First-principles data

[HSE06 (partly with r²SCAN force constants) + T-matrix and Boltzmann transport] 2H-aluminum nitride, chromium interstitial defect, charge +3, 3 unpaired electrons, no free-carrier scattering, 1e20 defects/cm³ (remark: the same calculation in r2SCAN missed its lab check on dopants that give free carriers; the defect's scattering is probably a little low; leaves out scattering by the defect's spin or reorientation): lattice thermal conductivity at 300 K (perpendicular to c) = 148 W/(m K), lattice thermal conductivity at 300 K (along c) = 126 W/(m K)
[HSE06 (partly with r²SCAN force constants) + T-matrix and Boltzmann transport] bixbyite indium(III) oxide, boron-on-indium substitution, C2-symmetric In site, charge +3, 1 unpaired electron, B relaxed off the site, no free-carrier scattering, 1e20 defects/cm³ (remark: the same calculation in r2SCAN missed its lab check on dopants that give free carriers; the defect's scattering is probably a little low; leaves out scattering by the defect's spin or reorientation): lattice thermal conductivity at 300 K (with only the defect's force-constant change) = 9.12 W/(m K)
[PBEsol (partly with r²SCAN force constants) + T-matrix and Boltzmann transport] B1 magnesium oxide, palladium-on-magnesium substitution, charge +2, no free-carrier scattering, 1e20 defects/cm³ (remark: the same calculation in r2SCAN missed its lab check on dopants that give free carriers): lattice thermal conductivity at 300 K (with only the defect's mass change) = 44.3 W/(m K)
[PBEsol (partly with r²SCAN force constants) + T-matrix and Boltzmann transport] zinc blende indium phosphide (space group F-43m), boron-on-phosphorus substitution, neutral, 2 unpaired electrons (remark: the same calculation in r2SCAN missed its lab check; leaves out scattering by the defect's spin or reorientation; rough, as it's largely extrapolated to long waves; rough, as its electronic state depends on the k-points; sensitive to a small gap between the defect's levels): lattice thermal conductivity at 300 K (1e21 defects/cm³) = 9.34 W/(m K)
[r²SCAN + T-matrix and Boltzmann transport] gallium antimonide-I, manganese-on-gallium substitution, charge -1, 5 unpaired electrons, no free-carrier scattering (remark: this method missed its lab check on dopants that give free carriers; the defect's scattering is probably a little low; leaves out scattering by the defect's spin or reorientation): lattice thermal conductivity at 300 K (1e17 defects/cm³) = 36.2 W/(m K), lattice thermal conductivity at 300 K (1e18 defects/cm³) = 35.9 W/(m K), lattice thermal conductivity at 300 K (1e19 defects/cm³) = 33.2 W/(m K), lattice thermal conductivity at 300 K (1e20 defects/cm³) = 22.3 W/(m K), lattice thermal conductivity at 300 K (1e21 defects/cm³) = 9.72 W/(m K)
[PBEsol (partly with r²SCAN force constants) + T-matrix and Boltzmann transport] α-gallium(III) oxide, fluorine interstitial defect, charge -1, no free-carrier scattering, 1e20 defects/cm³, averaged over directions (remark: the same calculation in r2SCAN missed its lab check on dopants that give free carriers; the defect's scattering is probably a little low): lattice thermal conductivity at 300 K (with only the defect's force-constant change, as if it had no mass) = 14.4 W/(m K)
[PBEsol (partly with r²SCAN force constants) + T-matrix and Boltzmann transport] cubic boron arsenide, titanium interstitial defect, charge +1, 3 unpaired electrons, no free-carrier scattering (remark: the same calculation in r2SCAN missed its lab check on dopants that give free carriers; leaves out scattering by the defect's spin or reorientation): lattice thermal conductivity at 300 K (1e17 defects/cm³) = 1210 W/(m K), lattice thermal conductivity at 300 K (1e18 defects/cm³) = 956 W/(m K), lattice thermal conductivity at 300 K (1e19 defects/cm³) = 394 W/(m K), lattice thermal conductivity at 300 K (1e20 defects/cm³) = 132 W/(m K), lattice thermal conductivity at 300 K (1e21 defects/cm³) = 55.8 W/(m K)
[HSE06 (partly with r²SCAN force constants) + T-matrix and Boltzmann transport] zinc blende aluminum arsenide (space group F-43m), fluorine interstitial defect, charge -1, no free-carrier scattering (remark: the same calculation in r2SCAN missed its lab check on dopants that give free carriers; the defect's scattering is probably a little low): lattice thermal conductivity at 300 K (1e17 defects/cm³) = 99.9 W/(m K), lattice thermal conductivity at 300 K (1e18 defects/cm³) = 97.9 W/(m K), lattice thermal conductivity at 300 K (1e19 defects/cm³) = 83.1 W/(m K), lattice thermal conductivity at 300 K (1e20 defects/cm³) = 44.4 W/(m K), lattice thermal conductivity at 300 K (1e21 defects/cm³) = 16.9 W/(m K)